Within optB86b-vdW, the Mo-Au compound MoAu5 in Cmmm, no. 65 (remark: not the ground state) is found to have a near-Fermi-level density of states (DOS, window half-width ≈ 0.2 eV) of 0.772 states/eV per atom, a spin polarization near the Fermi level of -13.38 % and a maximum atom-resolved spin moment of 1.714 Bohr magnetons. Within PBEsol+SOC, the La-Fe-Ga compound LaFeGa5 in P4/mmm, no. 123 (remark: not the ground state; doubtful) is found to have a calculated Eg of 0.00 eV. Within DFT-r2SCAN, LaNiO2 in P4/mmm (+1.6% uniaxial strain along [001]) is found to have a strain averaged over the two transverse directions of -0.303 %. the Nb-Ir-Co compound NbIrCo2 in Amm2, no. 38 was studied in DFT-PBEsol, where its lattice constant a equals 4.204 Å, its unit cell dimension b equals 5.312 Å, its length of lattice vector c equals 9.127 Å, its volumetric mass density equals 13.13 g/cm3 and its average nearest-neighbor distance equals 2.545 Å. CS2 in Cmce (at 1.5 GPa) was studied in MS1, where its calculated smallest valence-to-conduction band gap at the same k-point equals 3.148 eV. Mn6CN2 in P-31m, no. 162 (at 10 GPa) was studied in DFT-r2SCAN (remark: doubtful), where its mL (most magnetic element) equals 0.016 Bohr magnetons. PtP (platinum phosphide) in R-3m, no. 166 (-1.5% (0001) biaxial strain) was studied in DFT-PBEsol, where its near-Fermi-level density of states (DOS, window half-width ≈ 0.2 eV) equals 0.587 states/eV per atom, its average Fermi velocity equals 5.555 10⁵ m/s, its ΔE vs. the undeformed cell equals 4.921 meV per atom and its half-trace of the in-plane stress tensor (compression negative) equals -2.984 GPa. Within PET-OMat-S (machine-learned potential), ordered W0.6Mo0.4N in Cm, no. 8 is found to have a V/N of 10.3 Å^3/atom.